Simulation summary

Task: estimate the r²SCAN+rVV10 result for the P21/c monoclinic phase of Hf$_{0.5}$Zr$_{0.5}$O$_2$ with Mg dopants at 3.12% of cation sites and charge-neutralizing O vacancies at 1.56% of sites (ε$_{xx}$ = ε$_{yy}$ = 0% referred to the polar phase's (111) plane, this phase's own lowest-energy orientation, one SQS realization, Zr$_{16}$Hf$_{15}$MgO$_{63}$) (remark: the monoclinic phase is strongly distorted).
Answer: average effective coordination number of Mg 5.2, d$_{mean}$(Mg), bond length 2.107 Å, average effective coordination number of Hf 6.2, d$_{mean}$(Hf), bond length 2.115 Å, average effective coordination number of Zr 6.2 and d$_{mean}$(Zr), bond length 2.127 Å

Q: What does r²SCAN+rVV10 on rev-vdW-DF2 geometries give for an ordered monolayer of the phosphonic acid C12H27O3P (R-PO(OH)2 → RPO3* + H2, R = dodecyl) on clean Cu(111) single-crystal surface (remark: not checked against measurements; a small difference, which magnifies errors)?
A: The reaction energy ΔE$_r$ per molecule inserted into the monolayer (from 3.64 to 4.55 molecules/nm², negative if downhill) is -3.3 eV.